Calculated properties

Q: What does r2SCAN with a full core hole give for an O atom (neighbours Ga at 1.83 Å (which has 4 O), In at 2.05 Å (5 O), In at 2.18 Å (6 O)) in reduced-density amorphous InGaZnO$_{4}$ (ρ = 5.24 g cm⁻³) (defect-free, quenched sample 4, 1 eV broadening, energy scale calibrated to ZnO's measured peak) (remark: not checked against measurements; a learned potential made the glass)?
A: The X-ray absorption cross-section σ at O K-edge peak 1 of 4 is 0.86 Mb, the O K-edge absorption cross section at the 2nd of 4 peaks is 1.01 Mb, the O K-edge XAS peak height (absolute cross section, 3rd of 4 peaks) is 0.79 Mb and the O K-edge XAS intensity at the top of peak 4 of 4 (as a cross section) is 0.34 Mb.

Q: What does r2SCAN with half a core hole give for an O atom (neighbours Zn at 1.94 Å (which has 4 O), In at 2.01 Å (5 O), In at 2.10 Å (6 O), Zn at 2.19 Å (4 O); 2.2 Å from the defect) at an O vacancy (charge +2; the missing O was bonded to 2 In, 1 Ga and 1 Zn; nearest metals Zn at 2.1 Å, In at 2.4 Å, Ga at 2.5 Å, In at 2.7 Å and Zn at 3.3 Å) in In-Ga-Zn oxide (amorphous, 3:1:1 metal atomic ratio) (1 eV broadening, energy scale calibrated to ZnO's measured peak) (remark: not checked against measurements; a learned potential made the glass; includes a lasting rearrangement of the glass)?
A: The X-ray absorption cross-section σ at O K-edge peak 1 of 3 is 1.11 Mb, the O K-edge absorption cross section at the 2nd of 3 peaks is 0.81 Mb and the O K-edge XAS peak height (absolute cross section, 3rd of 3 peaks) is 0.79 Mb.

Task: estimate the r2SCAN with half a core hole result for an O atom (neighbours Zn at 1.94 Å (which has 4 O), Zn at 1.97 Å (4 O), In at 2.17 Å (6 O)) in In-Ga-Zn oxide (amorphous, 1:1:2 metal atomic ratio) (defect-free, quenched sample 1, 1 eV broadening, energy scale calibrated to ZnO's measured peak) (remark: not checked against measurements; a learned potential made the glass).
Answer: X-ray absorption cross-section σ at O K-edge peak 1 of 4 0.92 Mb, O K-edge absorption cross section at the 2nd of 4 peaks 0.96 Mb, O K-edge XAS peak height (absolute cross section, 3rd of 4 peaks) 1.00 Mb and O K-edge XAS intensity at the top of peak 4 of 4 (as a cross section) 0.51 Mb

Task: estimate the LAK with a full core hole on r2SCAN geometries result for an O atom (neighbours Ga at 1.84 Å (which has 4 O), In at 2.17 Å (6 O), In at 2.22 Å (6 O)) in amorphous In-Ga-Zn oxide (In:Ga:Zn = 2:2:1) (defect-free, quenched sample 3, 1 eV broadening, energy scale calibrated to ZnO's measured peak) (remark: not checked against measurements; a learned potential made the glass).
Answer: X-ray absorption cross-section σ at O K-edge peak 1 of 2 1.13 Mb and O K-edge absorption cross section at the 2nd of 2 peaks 0.83 Mb